Computed values

Within r²SCAN, Li replacing Au (Li_Au) in BaMg2Au2 in I4/mmm (1 in 10) is found to have a substitution energy of 1.6 eV.

Within GGA-PBEsol, La6PtSe5 in C2/m is found to have an energy of formation of -1.9 eV/atom.